Calculations on the elementary step CH2C(O)CHCO* + * → CH2C(CH)O* + CO* on Ru(0001) with rev-vdW-DF2 (remark: this method missed its lab check) yield an activation energy (E_a) relative to the adsorbed reactant state of 0.93 eV.

Calculations on the elementary step MoO(C2H5)Cl3* + * → MoO(C2H4)Cl3* + H* on Mo(110) with r2SCAN+rVV10//rev-vdW-DF2 (remark: the same calculation in rev-vdW-DF2 missed its lab check; only an estimate, as no saddle converged; the top lies below the separated reactants or products) yield an activation energy (E_a) relative to the adsorbed reactant state of -0.11 eV.

Calculations on the elementary step CH3CH* + * → CH3C* + H* on Rh(211) with optB88-vdW//rev-vdW-DF2 (remark: the same calculation in rev-vdW-DF2 missed its lab check) yield an activation energy (E_a) relative to the adsorbed reactant state of 0.30 eV.